When Y5PtIn4 (space group P4/mmm) is calculated with DFT-r2SCAN, the average QTAIM charge of Y is 1.47 e, the average QTAIM charge of Pt is -2.00 e and the average QTAIM charge of In is -1.34 e.
When SrCaPd2Ga2 (space group P-3m1) is calculated with DFT-r2SCAN, the average QTAIM charge of Sr is 1.39 e, the average QTAIM charge of Ca is 1.39 e, the average QTAIM charge of Pd is -1.22 e and the average QTAIM charge of Ga is -0.18 e.
When Y<sub>2</sub>MgS<sub>4</sub> (space group Pnma) is calculated with DFT-r2SCAN, the average QTAIM charge of Y is 2.08 e, the average QTAIM charge of Mg is 1.68 e and the average QTAIM charge of S is -1.46 e.
We ran DFT-r2SCAN on Ba8AuIn2 (space group C2/m) and found that its average QTAIM charge of Ba is 0.83 e, its average QTAIM charge of Au is -2.22 e and its average QTAIM charge of In is -2.21 e.
When FeGa (space group R-3m) is calculated with DFT-r2SCAN, the average QTAIM charge of Fe is 0.04 e and the average QTAIM charge of Ga is -0.04 e.
We ran DFT-r2SCAN on LaPdAl<sub>3</sub> (space group Pnma) and found that its average QTAIM charge of La is 1.24 e, its average QTAIM charge of Pd is -3.36 e and its average QTAIM charge of Al is 0.71 e.
When Ba2Co(OH)6 (space group P21/c) is calculated with r2SCAN+U, the average QTAIM charge of Ba is 1.63 e, the average QTAIM charge of Co is 1.40 e, the average QTAIM charge of O is -1.31 e and the average QTAIM charge of H is 0.54 e.
We ran DFT-r2SCAN on Sc<sub>3</sub>NiIr<sub>2</sub> (space group P4/mmm) and found that its average QTAIM charge of Sc is 1.59 e, its average QTAIM charge of Ni is -1.32 e and its average QTAIM charge of Ir is -1.72 e.
We ran DFT-r2SCAN on MnFe<sub>2</sub>Zn<sub>6</sub> (space group C2/m) and found that its average QTAIM charge of Mn is 0.40 e, its average QTAIM charge of Fe is 0.02 e and its average QTAIM charge of Zn is -0.07 e.
When YVMnGe<sub>2</sub> (space group I-4m2) is calculated with DFT-r2SCAN, the average QTAIM charge of Y is 1.68 e, the average QTAIM charge of V is 0.78 e, the average QTAIM charge of Mn is 0.24 e and the average QTAIM charge of Ge is -1.35 e.
We ran r2SCAN+rVV10 on La<sub>5</sub>Ru<sub>2</sub>Te<sub>2</sub> (space group Cmce) and found that its average QTAIM charge of La is 1.24 e, its average QTAIM charge of Ru is -1.79 e and its average QTAIM charge of Te is -1.32 e.
When SrPd6Sb4 (space group P-6m2) is calculated with DFT-r2SCAN, the average QTAIM charge of Sr is 1.38 e, the average QTAIM charge of Pd is -0.36 e and the average QTAIM charge of Sb is 0.19 e.